1. NaCa2ScS4 [Cmmm]: r2SCAN+rVV10 ρ 2.67 g/cm³, E_compound − E_competing phases 16 meV/atom, cohesive energy per atom 5.00 eV per atom
2. RbFeSe2 [I-42d]: r2SCAN+rVV10 volume 29.4 Å³/atom